Crystal, System, Functional, Remark, Gibbs free energy of reaction at 25 °C [kJ/mol]
reaction of S(O)2(OH)(OOH) with GeH2(GeH3)2 in water to give H2SO4 and GeH(OH)(GeH3)2, "undissociated species, c = 1 mol/L, pure H2O as implicit solvent only", PBE0-D3(BJ)/SMD//B3LYP-D4, checked against only a few measurements, -368.8
aqueous reaction H2O2 + [Si(OH)3(OAl(OH)3)]⁻ → [Al(OH)3(OOH)]⁻ + Si(OH)4, "undissociated species, c = 1 mol/L, pure H2O as implicit solvent only", DLPNO-CCSD(T)/CBS//B3LYP-D4 plus ωB97M-V/SMD solvation, checked against only a few measurements, 28.8